Simulation summary

With ωB97M-V/SMD//B3LYP-D4 with no outer waters, we obtain for [La(C$_2$O$_4$)(H$_2$O)$_7$]⁺ dissolved in water (capped square antiprismatic, singlet, ligand bound by 2 carboxyl O; ligand, in any protonation state: oxalate) a lowest Wiberg bond order from La to the ligand's carboxyl O of 0.32, a highest Wiberg bond order from La to the ligand's carboxyl O of 0.33, a lowest Wiberg bond order from La to water of 0.22 and a highest Wiberg bond order from La to water of 0.24.